Compound; Method; Remark; Base-10 logarithm of an upper limit to the limiting high-pressure rate constant k_∞ in cm³ molecule⁻¹ s⁻¹ at 100 °C; Base-10 logarithm of an upper limit to the limiting high-pressure rate constant k_∞ in cm³ molecule⁻¹ s⁻¹ at 200 °C; Base-10 logarithm of an upper limit to the limiting high-pressure rate constant k_∞ in cm³ molecule⁻¹ s⁻¹ at 300 °C; Base-10 logarithm of an upper limit to the limiting high-pressure rate constant k_∞ in cm³ molecule⁻¹ s⁻¹ at 400 °C
gas-phase ligand exchange CoCl2 + SiH3N(CH3)2 → Co(N(CH3)2)Cl + SiH3Cl; collision-limit rate theory on CCSD(T)//ωB97X-D3(BJ); "not checked against measurements; no saddle was found, and the real rate may be far lower"; -14.4; -13.2; -12.4; -11.8